First-principles data

the aqueous cleavage of the Si-B bond of SiH2(OH)-BH3⁻ (a cluster model of boron-doped silicon) by water (helped by NH3) (3 further explicit waters, etchant at 1 mol/L, direct path with no adduct) was studied in DLPNO-CCSD(T)/CBS//B3LYP-D4 plus ωB97M-V/SMD solvation (remark: this method missed its lab check), where its G_rel of the reactant complex (RC) at 25 °C, with the infinitely separated reactants set to zero equals 25.1 kJ mol⁻¹, its G(TS1) − G(separated reactants), 2 H transfers, 25 °C equals 152.3 kJ mol⁻¹, its ΔG of the pre-cleavage intermediate measured from the separated reactants at 25 °C equals 50.2 kJ mol⁻¹, its Gibbs energy of the second transition state relative to the separated reactants (Si-O forms, Si-B breaks and 2 H transfers, 25 °C) equals 65.6 kJ/mol and its G_rel of the product complex (25 °C, reference: infinitely separated reactants) equals -68.3 kJ mol⁻¹.